Task: estimate the r2SCAN+rVV10 result for LiPbPaS4 in Imma.
Answer: electrons per atom (filled shells, Pb 6s) 1.9, band centre from the valence band top (filled shells, Pb 6s) -6.13 eV, electrons per atom (filled shells, Pb 6p) 1.5, electrons per atom (filled shells, Pa 6d) 2.7, electrons per atom (filled shells, Pa 5f) 1.6 and band centre from the valence band top (filled shells, Pa 5f) -1.54 eV

Task: estimate the HSE06 result for Sr2CoTcO6 in P-1.
Answer: calculated least direct gap 1.48 eV

Task: estimate the r2SCAN result for BaSr7Ti8O24 in Pm-3m.
Answer: mean Bader charge (Ba) 1.56 e, mean Bader charge (Sr) 1.63 e, mean Bader charge (Ti) 2.34 e and mean Bader charge (O) -1.32 e

Q: What does r2SCAN give for HfCu4In in F-43m?
A: The calculated band gap is 0.00 eV.

Q: What does r2SCAN give for ScTiFe2 in P4/mmm?
A: The site moments (Sc) is -0.47 μB, the site moments (Ti) is -0.92 μB and the site moments (Fe) is 2.42 μB.

Q: What does r2SCAN+rVV10 give for La4RhTe3 in P2/c?
A: The resistivity times mean free path along worst axis is 79.2 ×10⁻¹⁶ Ω m² and the spin polarisation of current is 6 %.

Q: What does r2SCAN+rVV10 shifted to the HSE06 gap give for CsRbAu2ZrTe4 in P2?
A: The refractive index at 589 nm (along b) is 3.23, the refractive index at 589 nm (along a) is 3.28 and the refractive index at 589 nm (perpendicular to the ab plane) is 3.32.

Task: estimate the r2SCAN+rVV10 result for TlUH2Br8 in P-1.
Answer: electron density of states mass 7.0 m_e, effective density of conduction states at 300 K 4.6e+20 per cm³, distance to the next conduction band of its spin 0.00 eV, distance to the conduction bottom of the other spin 0.45 eV, hole density of states mass 21 m_e and effective density of valence states at 300 K 2.5e+21 per cm³

Q: What does r2SCAN+rVV10 give for Cs5NaAs2 in P63/mmc?
A: The volume is 45.6 Å³/atom.

Q: What does HSE06 give for KErTe4 in P4/nbm (remark: 4f levels left out)?
A: The calculated band gap is 0.61 eV.

Task: estimate the r2SCAN result for YAu6In2 in C2/m.
Answer: colour CIELAB (L*) 86, colour CIELAB (a*) 1, colour CIELAB (b*) 5 and colour CIELAB (C*) 5

Task: estimate the r2SCAN+rVV10 result for La6SnBi5 in C2/m.
Answer: states at the Fermi level 0.49 per eV per atom

Q: What does r2SCAN give for Ba3CaZn8 in P3m1?
A: The energy of formation is -0.18 eV/atom.

Q: What does r2SCAN give for RhPtCuZn in F-43m?
A: The electrons per atom (filled shells, Rh 4d) is 8.6, the band centre from the Fermi level (filled shells, Rh 4d) is -1.95 eV, the electrons per atom (filled shells, Pt 5d) is 9.2, the band centre from the Fermi level (filled shells, Pt 5d) is -3.08 eV, the electrons per atom (filled shells, Cu 3d) is 9.7 and the band centre from the Fermi level (filled shells, Cu 3d) is -2.30 eV.

Q: What does r2SCAN give for LaYAg4 in Cmmm?
A: The mean Bader charge (La) is 1.42 e, the mean Bader charge (Y) is 1.66 e and the mean Bader charge (Ag) is -0.77 e.

Task: estimate the r2SCAN+U result for FrNiFeF6 in Imma.
Answer: volume 15.7 Å³/atom

Task: estimate the r2SCAN+rVV10 shifted to the HSE06 gap result for Tl3Nd3NpS8 in R-3m.
Answer: refractive index at long wavelengths 2.45, electronic permittivity 6.01, refractive index at 589 nm 2.63, birefringence at long wavelengths 0.033, birefringence at 589 nm 0.061 and onset of direct absorption at 1 per μm 2.76 eV

Q: What does HSE06 give for Rb2TiCl2F4 in C2/m?
A: The calculated band gap is 4.91 eV.

Task: estimate the r2SCAN+U+rVV10 result for Cs3KMn2Br9 in P-3m1.
Answer: net moment 0.60 μB/atom

Q: What does r2SCAN give for La3Mg3Ir2Au in P-62m?
A: The shear modulus is 27.3 GPa, the Young's modulus is 73.3 GPa, the Poisson ratio is 0.34, the density is 8.53 g/cm³, the hydrostatic bulk modulus is 76.9 GPa and the universal anisotropy index is 0.27.

Task: estimate the r2SCAN result for Ta3Ga7 in C2/m.
Answer: energy of formation -0.13 eV/atom

Q: What does r2SCAN+rVV10 give for K2CaNpTe4 in P2/m?
A: The net moment is 0.00 μB/atom.

Task: estimate the r2SCAN result for ScWB4 in Immm.
Answer: colour CIELAB (L*) 78, colour CIELAB (a*) -5, colour CIELAB (b*) 2 and colour CIELAB (C*) 5

Q: What does r2SCAN give for Ir3ZnIn2 in P4/mmm?
A: The plasma frequency is 5.11 eV, the rms Fermi velocity is 8.87 ×10⁵ m/s, the resistivity times mean free path is 17.7 ×10⁻¹⁶ Ω m², the lowest plasma frequency is 4.27 eV, the highest plasma frequency is 5.49 eV and the resistivity times mean free path along best axis is 15.1 ×10⁻¹⁶ Ω m².